Calculations on the gas-phase dissociation Hhfac⁻ → hfac⁻ + H (parent molecule: hexafluoroacetylacetone (enol), hfac: the neutral radical of the hexafluoroacetylacetonato ligand) with ωB97M-V//ωB97X-D3(BJ) (remark: not checked against measurements) yield an energy of dissociation at 0 K of 1.84 eV.
Calculations on the gas-phase dissociation SnMe3(OMe)⁻ → SnMe2(OMe) + CH3⁻ with ωB97M-V//ωB97X-D3(BJ) (remark: not checked against measurements; the ion is at best metastable) yield an energy of dissociation at 0 K of 2.53 eV.
Calculations on the gas-phase dissociation ZrCp(NH2)⁺ → Zr(NH2)⁺ + Cp with ωB97M-V//ωB97X-D3(BJ) (remark: not checked against measurements) yield an energy of dissociation at 0 K of 4.90 eV.
With ωB97M-V//ωB97X-D3(BJ), we obtain for the breakup of the free negative ion W(O)H⁻ into WH⁻ and O fragments (remark: not checked against measurements) an energy of dissociation at 0 K of 7.60 eV.
Calculations on the gas-phase dissociation Cu(acac)(PH3)⁺ → Cu(acac) + PH3⁺ (acac: acetylacetonato) with ωB97M-V//ωB97X-D3(BJ) (remark: not checked against measurements; the double hybrid and the other functionals disagree) yield an energy of dissociation at 0 K of 3.96 eV.
Calculations on SiCl₃⁻ loss from Ga(SiCl₃)Cl₂⁻ to form GaCl₂ in the gas phase with ωB97M-V//ωB97X-D3(BJ) (remark: not checked against measurements) yield an energy of dissociation at 0 K of 1.92 eV.
With ωB97M-V//ωB97X-D3(BJ), we obtain for removal of one neutral hydrogen atom from SiH(NSi₂H₆)⁺ in vacuum to leave Si(NSi₂H₆)⁺ (remark: not checked against measurements) an energy of dissociation at 0 K of 1.22 eV.
Calculations on the gas-phase dissociation WEtF5⁻ → WEtF4 + F⁻ with ωB97M-V//ωB97X-D3(BJ) (remark: not checked against measurements) yield an energy of dissociation at 0 K of 3.72 eV.
Calculations on the fragmentation pathway [GaF₂I]⁺ → GaF₂ + [I]⁺ (gas phase) with ωB97M-V//ωB97X-D3(BJ) (remark: not checked against measurements) yield an energy of dissociation at 0 K of 2.85 eV.
Calculations on the gas-phase dissociation CF3CH2CF3⁻ (rearranged) → CF3CHCF3 + H⁻ (parent molecule: 1,1,1,3,3,3-hexafluoropropane) with ωB97M-V//ωB97X-D3(BJ) (remark: not checked against measurements; the ion is at best metastable) yield an energy of dissociation at 0 K of 3.16 eV.
With ωB97M-V//ωB97X-D3(BJ), we obtain for the gas-phase dissociation nPrCOOH⁺ (rearranged) → nPr + HOCO⁺ (parent molecule: butyric acid) (remark: not checked against measurements) an energy of dissociation at 0 K of 2.68 eV.
Calculations on Cl⁺ loss from the rearranged gas-phase Sc(SiH₃)Cl₂⁺ ion to give Sc(SiH₃)Cl with ωB97M-V//ωB97X-D3(BJ) (remark: not checked against measurements; unsure, as CCSD(T) disagrees) yield an energy of dissociation at 0 K of 10.29 eV.
With ωB97M-V//ωB97X-D3(BJ), we obtain for the gas-phase dissociation SiF3(StBu)⁻ (in loosely held pieces) → SiF2(StBu) + F⁻ (remark: not checked against measurements) an energy of dissociation at 0 K of 4.48 eV.
With ωB97M-V//ωB97X-D3(BJ), we obtain for the gas-phase dissociation Nb(NtBu)(OH)2⁺ → Nb(OH)2⁺ + NtBu (remark: not checked against measurements) an energy of dissociation at 0 K of 5.20 eV.
With ωB97M-V//ωB97X-D3(BJ), we obtain for the breakup of the free negative ion SiClI₃⁻ into SiI₃⁻ and Cl fragments (remark: not checked against measurements) an energy of dissociation at 0 K of 2.68 eV.
With ωB97M-V//ωB97X-D3(BJ), we obtain for loss of O⁻ from gaseous GaO₂⁻ to give GaO (remark: not checked against measurements) an energy of dissociation at 0 K of 5.47 eV.